Calculated properties

At the r2SCAN meta-GGA level, tetragonal Ta₂Cd (I4/mmm) shows a lattice constant a of 3.432 Å, a lattice constant c of 9.620 Å, a density of 13.90 g/cm³ and a mean distance to the nearest neighbour of 2.853 Å.
According to r2SCAN meta-GGA, orthorhombic ordered ScTa₀.₅Nb₀.₅O₄ (Pnc2) has a lattice constant a of 5.028 Å, a lattice constant b of 4.534 Å, a lattice constant c of 12.20 Å, a density of 5.875 g/cm³, a mean distance to the nearest neighbour of 1.967 Å and a shortest distance from Nb to its first shell of neighbours of 1.891 Å.
According to r2SCAN meta-GGA, NaSrSb (P63/mmc) (-0.5% uniaxial strain along [1-100]) has a volume of 32 Å³/atom.
At the MS-PBEl level, 1T-SnSe2 (P-3m1) (+0.75% biaxial strain in the (10-10) plane) shows an electron effective mass of 0.39 m_e. As measured, SnSe2 (P-3m1) has an electron mass of 0.4 m_e (single crystal, effective mass, n-type, uncertainty 0.2).
According to r2SCAN meta-GGA, trigonal HfVMo₂N₄ (P3m1) (+1% biaxial strain in the (0001) plane) has a volume of 10 Å³/atom.
At the DFT (PBEsol) level, monoclinic Fe₆CoNi₅ (P2/m) shows a volume of 11 Å³/atom.
At the r2SCAN+rVV10 level, triclinic ordered TaGaOBr₀.₅Cl₃.₅ (P1) shows a volume of 23 Å³/atom.
At the rVV10 level, C3H9ISn (P21/m) (at 3 GPa) shows a lowest optical phonon at the zone centre (negative if imaginary) of -148.5 cm⁻¹.